At the r2SCAN+rVV10//rev-vdW-DF2 level, the reaction Ir(C2H4)2(Cp)* → Ir(C2H4)2* + (Cp)* on Ir(211) (remark: this method puts whole depositions too far uphill) shows a reaction energy for separately adsorbed reactants and products of -2.20 eV.
According to r2SCAN+rVV10//rev-vdW-DF2, the elementary step Mo(CH$_{3}$)Cl$_{2}$* + * → MoCl$_{2}$* + CH$_{3}$* on Mo(110) (remark: this method puts whole depositions too far uphill) has a reaction energy for separately adsorbed reactants and products of -0.71 eV.
At the rev-vdW-DF2 level, the reaction chd* → cyclo[CH2CHCHCHCHCH]* + H* on Ru(0001) precovered with 9.8 O per nm² (1.02 nm² cell, chd: 1,3-cyclohexadiene) (remark: not checked against measurements; the layer rearranges into a higher form than its reference, and a lower one may exist; an adsorbed state may be short-lived) shows a reaction energy for separately adsorbed reactants and products of -0.27 eV.
According to RPBE//rev-vdW-DF2, formation of cyclo[C(CH$_{3}$)CH$_{2}$CH$_{2}$CH$_{2}$CH]* and H* from cyclo[C(CH$_{3}$)CH$_{2}$CH$_{2}$CH$_{2}$CH$_{2}$]* on the Rh(211) facet (remark: not checked against measurements) has a reaction energy for separately adsorbed reactants and products of -0.62 eV.